1. monoclinic InAu7O4 (space group C2/m): revPBE calculated minimum direct energy gap 0.649 eV
2. hexagonal NbSTe (space group P-6m2), P-6m2 order with 5% unlike pairs: PBE+D3(BJ) calculated energy band gap 0.00 eV
3. rhombohedral Sc2InAlN4 (space group R-3m), R-3m order with 20% unlike pairs: DFT (PBE) formation energy per atom -1.30 eV per atom
4. Mn2CoFe (space group P4/mmm): SevenNet-l3i5 (machine-learned potential) (remark: doubtful: it relaxed to a cell whose proportions differ from the given one's by over 8%) formation energy per atom 0.05 eV per atom